Calculated properties

| formula | space group | functional | result |
|---|---|---|---|
| tetragonal intermetallic SmZn2Al2 | I4/mmm | DFT (PBE) | density 5.87 g/cc; total density of states (TDOS) at EF 0.27 per eV per atom |
| AlB2-type lutetium diboride | P6/mmm | DFT (PBE) | shear modulus μ 176 GPa; E 397 GPa |
| tetragonal dimanganese arsenide | P4/nmm | DFT (r2SCAN) | formation energy per atom -0.36 eV per atom |
| tetragonal AgCaTeF | P4/nmm | vdW-DF-cx | net spin moment 0.00 Bohr magnetons per atom |
| monoclinic copper rhodium oxide Cu4Rh5O10 | C2/m | DFT (r2SCAN) | net spin moment 0.05 Bohr magnetons per atom |
| orthorhombic barium thulium sulfide BaTm2S4 | Pnma | hybrid DFT (HSE06) | cell volume per atom 24.9 Å^3/atom |
| KZnSb | P63/mmc | DFT (r2SCAN) | formation energy per atom -0.52 eV per atom |
| K2NaAlF6 | Fm-3m | a fit to the RPA's screening (on r2SCAN's bands) | range-separation parameter μ 1.52 Å⁻¹ |
| CsAuO2 | Cmcm | HSE06+D3 | calculated minimum vertical gap between the valence and conduction bands 3.75 eV; density 6.57 g/cc; energy relative to the most stable decomposition products 14 meV atom⁻¹ |
| orthorhombic zirconium tantalum cobalt boride ZrTa2CoB6 | Amm2 | DFT (r2SCAN) | bulk modulus B0 269 GPa |
| NaLa2AuO4 | C222 | DFT (r2SCAN) | cell volume per atom 17.4 Å^3/atom |
| trigonal lithium aluminum zirconium sulfide LiAlZr2S6 | P-31m | hybrid DFT (HSE06) | calculated minimum vertical gap between the valence and conduction bands 2.21 eV |
| hexagonal La5Sb3As | P63/mcm | DFT-LDA | density 7.29 g/cc; total density of states (TDOS) at EF 1.09 per eV per atom |
| trigonal Be2CrO4H | P-3m1 | r2SCAN+rVV10 | density 3.73 g/cc; energy relative to the most stable decomposition products 42 meV atom⁻¹; atomisation energy per atom 5.62 eV per atom |
| rhombohedral titanium telluride Ti3Te4 | R-3m | r2SCAN+rVV10 | cell volume per atom 25.2 Å^3/atom |
| trigonal sodium lithium yttrium phosphide NaLi2YP2 | P-3m1 | DFT (PBEsol) | calculated Eg 0.38 eV |